DFT results

HSE06 run on stannite Ag2CdGeSe4 (I-42m), (100) surface, 11.7 Å film finished: E_vac − E_CBM = 4.90 eV
r2SCAN run on MgCu2GeSe4 (I-42m), (100) surface, 14.3 Å film finished: E_vac − E_CBM = 5.21 eV
r²SCAN+D3(BJ)-ATM run on Ba4SiCl4 (C2/m), (010) surface, 9.3 Å film finished: E_vac − E_CBM = 1.64 eV
HSE06 run on Cd2ZnSeTe2 (Cm), (010) surface, 4.4 Å film finished: E_vac − E_CBM = 3.12 eV
r²SCAN+rVV10 run on FeBi2F8 (C2/m), (001) surface, 8.8 Å film finished: E_vac − E_CBM = 1.88 eV
r2SCAN run on wurtzite CdTe (P63mc), (10-10) surface, 15.8 Å film finished: E_vac − E_CBM = 3.99 eV [expt.: CdTe (cubic, F-43m): electron affinity 4.28 eV]
r²SCAN+rVV10 run on β-Ni2P2O7, (110) surface, 5.0 Å film (remark: not the ground state) finished: E_vac − E_CBM = 5.24 eV
PBEsol run on Rb2AgCoCl6 (P-3m1), (10-10) surface, 11.8 Å film finished: E_vac − E_CBM = 3.97 eV
HSE06 run on HgF2 (Fm-3m), (110) surface, 9.8 Å film finished: E_vac − E_CBM = 5.55 eV
PBEsol run on TiBr2, sheet finished: E_vac − E_CBM = 4.04 eV
PBEsol run on Cs2MnCl6 (Fm-3m), (110) surface, 7.2 Å film finished: E_vac − E_CBM = 5.11 eV
rev-vdW-DF2 run on Rb2PdF6 (Fm-3m), (111) surface, 19.8 Å film finished: E_vac − E_CBM = 4.49 eV
HSE12 run on CuHgO2 (C2/m), (010) surface, 4.5 Å film (remark: doubtful: this k-mesh is coarse for a metal) finished: E_vac − E_CBM = 4.43 eV
PBEsol run on ordered CdS0.2Te0.8 (Imm2), (100) surface, 4.5 Å film finished: E_vac − E_CBM = 3.47 eV
r2SCAN run on Ga2GeS (I-42d), (110) surface, 11.9 Å film finished: E_vac − E_CBM = 3.95 eV
PBEsol run on K2Pd3Te4 (Fmmm), (001) surface, 20.2 Å film finished: E_vac − E_CBM = 3.21 eV
HISS run on RbSnInCl6 (P312), (11-20) surface, 14.1 Å film finished: E_vac − E_CBM = 3.08 eV
HSE12s run on LaCrF6 (Fm-3m), (001) surface, 4.2 Å film finished: E_vac − E_CBM = 3.24 eV
r2SCAN run on ordered K0.2Na0.8I (Immm), (100) surface, 9.2 Å film finished: E_vac − E_CBM = 1.85 eV
HISS+SOC run on ScPb2BiO6 (P21/c), (010) surface, 5.8 Å film finished: E_vac − E_CBM = 3.01 eV
r2SCAN run on BaV2F6 (P-31m), (11-20) surface, 8.3 Å film (remark: not the ground state) finished: E_vac − E_CBM = 2.14 eV
HISS+SOC run on ScAlO3, (010) film, about 8 Å thick (on the ordered crystal's own axes) finished: E_vac − E_CBM = 1.34 eV
PBEsol run on ordered Rb0.2Na0.8I (C2/m), (010) surface, 6.9 Å film finished: E_vac − E_CBM = 2.28 eV
LDA run on PbCd2STe2 (P3m1), (11-20) surface, 11.7 Å film finished: E_vac − E_CBM = 3.89 eV
HSE06+D3 run on beta-CuI (P-3m1), 2D slab, 2 layers finished: E_vac − E_CBM = 2.47 eV [expt.: CuI (F-43m): electron affinity 3 eV]
HSE06 run on chalcopyrite MgSnSb2, (110) surface, 9.2 Å film finished: E_vac − E_CBM = 4.26 eV
HSEsol run on HgZn4S4Se (Imm2), (100) surface, 7.8 Å film finished: E_vac − E_CBM = 3.88 eV
HSE06 run on Sr2MnO3F (P4/nmm), (100) surface, 7.6 Å film (remark: not the ground state) finished: E_vac − E_CBM = 2.81 eV
PBEsol run on VPO5, sheet finished: E_vac − E_CBM = 6.00 eV
HSE06 run on Rb2SiH5F (I4mm), (100) surface, 5.7 Å film finished: E_vac − E_CBM = 1.30 eV
HSE06+D3 run on RhTeBr (C2/m), 2D slab, 1 layer finished: E_vac − E_CBM = 4.10 eV
PBEsol run on Sb2OS2 (Cmc21), (110) surface, 11.1 Å film finished: E_vac − E_CBM = 4.08 eV